With HSE, we obtain for Zn₄CaS₅ [I-4m2] (on the lattice of CaZn4Se5) a theoretical E_g of 2.7 eV.

With r2SCAN+rVV10, we obtain for Ni₄LaSc [F-43m] a volume of 15 Å³ per atom.

With PET-OMAD-S (machine-learned potential), we obtain for Sc7In [Fm-3m] a Hill shear modulus of 17.97 GPa, an E_VRH of 48.34 GPa, an elastic stiffness coefficient c11 of 57.54 GPa, an elastic stiffness coefficient c12 of 49.15 GPa, an elastic stiffness coefficient c44 of 41.92 GPa and a VRH Poisson's ratio of 0.345.

Calculations on Pt₆WTi [P-6m2] with r²SCAN yield an intrinsic resistivity at 300 K of 35 uOhm cm.

With PET-MAD-S 1.6 (machine-learned potential), we obtain for Cu3Si [Pm-3m] an energy difference ΔE with respect to the I4/mmm phase of 10.45 meV atom⁻¹.

Calculations on ZnPt₅ [C2/m] with rVV10 (remark: doubtful: it includes the strain energy of another functional's geometry) yield a formation energy per atom of -0.2 eV atom⁻¹.

Calculations on Na₆S₂Se [I4/mmm] with r2SCAN+D3(BJ) (remark: doubtful: it includes the strain energy of another functional's geometry) yield a formation energy per atom of -1.3 eV atom⁻¹.

Calculations on ordered MnIn₀.₅Ga₀.₅ [P4/mmm] with HISS yield an average DOS within approximately ±0.2 eV of the Fermi level of 0.293 states/eV per atom, a spin polarisation near the Fermi level of -8.60 % and a largest atomic spin magnetic moment of 4.516 μB.

With DD-r2SCANH, we obtain for CsScS2 [P63/mmc] a theoretical minimum direct energy gap of 4.169 eV.

With SevenNet-l3i5 (machine-learned potential), we obtain for NiPtCo₂Cu₂ [P4/mmm] (-1% biaxial strain in the (001) plane) an E(ε) − E(0) of 1.126 meV atom⁻¹ and a mean in-plane stress (negative in compression) of -1.490 GPa.

Calculations on CuMgP [P-62m] with r²SCAN yield a unit cell dimension a of 6.315 Å, a lattice parameter c of 3.800 Å, a theoretical density of 4.511 g/cm^3 and a mean nearest-neighbour distance of 2.479 Å.

Calculations on Be₂MgSeS₂ [Cc] (-2.4% uniaxial strain along [001]) with GGA-PBEsol yield a lowest ω_opt(Γ) (< 0 if imaginary) of 84.90 cm^-1.

With r²SCAN, we obtain for AlAg₂NaCl₆ [R3] a theoretical minimum direct energy gap of 3.439 eV.

With GGA-PBEsol, we obtain for Al₂GaIn₃N₆ [P3m1] an average electron effective mass of 0.10 mₑ.

With PBEsol+DMFT, we obtain for TiGe [Cmcm] a maximum long-time d-shell magnetic moment in the paramagnetic phase of 0.091 μB, an instantaneous d-shell moment (maximum over sites) of 1.644 μB and a QP mass enhancement of 1.169.

Calculations on AuTi₃N [Pm-3m] (+1% biaxial strain in the (001) plane) with HISS (remark: doubtful: the cells may be in different spin or electronic states, so their differences needn't come from the stated change) yield an average DOS within approximately ±0.2 eV of the Fermi level of 0.232 states/eV per atom, a spin polarisation near the Fermi level of 9.67 %, a largest atomic spin magnetic moment of 0.661 μB and an E(ε) − E(0) of -35.69 meV atom⁻¹.